{"compound": "amorphous indium gallium zinc oxide with an atomic ratio of In:Ga:Zn = 1:3:6", "system": "Ga atom (with a share of the trapped electrons; neighbours O at 1.88, 1.88 and 1.95 Å; nearest metal Ga at 2.43 Å; 2.11 Å from the defect) at an O vacancy holding one H (charge -1; as H on metal; the missing O was bonded to 1 Ga and 3 Zn; nearest metals Zn at 1.9 Å, Zn at 2.0 Å, Ga at 2.1 Å, Zn at 2.7 Å and Ga at 2.8 Å)", "method": "HSE06 ΔSCF on r2SCAN geometries", "remark": "not checked against measurements; a learned potential made the glass; metals trap two of the electrons, and in HSE06 such forms are almost never as stable as charge +1; without the cell's charged background, about 0.2 eV higher per unit of positive charge", "core-level Ga 2p binding-energy shift (relative to its element's mean in the defect-free film) [eV]": -0.46}
{"compound": "a-In-Ga-O (cation ratio In:Ga = 1:2)", "system": "Ga atom (neighbours O at 1.79, 1.83, 1.86 and 1.90 Å; nearest metal Ga at 2.92 Å; 2.4 Å from the defect) at interstitial H (charge +1; as a hydroxyl; nearest metals Ga at 2.4 Å, Ga at 2.4 Å, Ga at 3.0 Å, Ga at 3.1 Å and In at 3.4 Å)", "method": "r2SCAN ΔSCF", "remark": "not checked against measurements; a learned potential made the glass; without the cell's charged background, about 0.2 eV higher per unit of positive charge", "core-level Ga 2p binding-energy shift (relative to its element's mean in the defect-free film) [eV]": 0.58}